Calculated properties

| crystal | space group | system | theory | quadrupole coupling eQVzz/h of ¹⁷O [MHz] | net spin on the atom (in its Voronoi cell) [electrons] |
|---|---|---|---|---|---|
| α-quartz silica | - | Ge at the Si position adjacent to C at the O position, charge -1, spin 1/2, about C1 symmetry, nucleus: O with 2 Si at 1.59 to 1.63 Å, 2.76 Å from the atom with the most spin | r²SCAN on HSE06 geometries | -4.90 | 0.008 |
| monoclinic IGZO | No. 10 | antisite Zn on the Ga sublattice adjacent to Al at the Ga position, Ga and Zn ordered in rows, charge 0, spin 1/2, about Cs symmetry, nucleus: O with 1 Al at 1.93 Å and 3 Zn at 1.99 to 2.00 Å, 2.51 Å from the atom with the most spin | r²SCAN on HSE06 geometries | -3.02 | 0.119 |